According to r²SCAN+rVV10, a film of cubic MgAl2O4(110) on cubic NiAl(110) (remark: this method missed its lab check) has an out-of-plane static permittivity of the film's bulk crystal of 7.88 and a bulk high-frequency dielectric constant of the film material along the film normal of 2.94.

At the r²SCAN+rVV10 level, P63/mmc BN(0001) on graphene (remark: this method missed its lab check) shows an out-of-plane static permittivity of the film's bulk crystal of 3.34 and a bulk high-frequency dielectric constant of the film material along the film normal of 2.77.

At the r²SCAN+rVV10 level, a film of rhombohedral YOF(0001) on single-layer MoSe2 (remark: this method missed its lab check) shows an out-of-plane static permittivity of the film's bulk crystal of 11.3 and a bulk high-frequency dielectric constant of the film material along the film normal of 3.11.

At the r²SCAN+rVV10 level, a film of monoclinic La2SiO5(010) on face-centered cubic Rh(111) (remark: this method missed its lab check) shows an out-of-plane static permittivity of the film's bulk crystal of 14.5 and a bulk high-frequency dielectric constant of the film material along the film normal of 3.65.

According to r²SCAN+rVV10, a film of orthorhombic YAlO3(100) on face-centered cubic Au(110) (remark: this method missed its lab check) has an out-of-plane static permittivity of the film's bulk crystal of 16.0 and a bulk high-frequency dielectric constant of the film material along the film normal of 3.89.

At the r²SCAN+rVV10 level, a film of cubic BaF2(111) on single-layer WSe2 (remark: this method missed its lab check) shows an out-of-plane static permittivity of the film's bulk crystal of 7.33 and a bulk high-frequency dielectric constant of the film material along the film normal of 2.30.

At the r²SCAN+rVV10 level, a film of bixbyite Lu2O3(110) on cubic RuAl(110) (remark: this method missed its lab check) shows an out-of-plane static permittivity of the film's bulk crystal of 11.8 and a bulk high-frequency dielectric constant of the film material along the film normal of 3.94.

According to r²SCAN+rVV10, a film of SiO2(101) (P41212) on single-layer SnS2, which rearranged (remark: this method missed its lab check) has an out-of-plane static permittivity of the film's bulk crystal of 4.01 and a bulk high-frequency dielectric constant of the film material along the film normal of 2.25.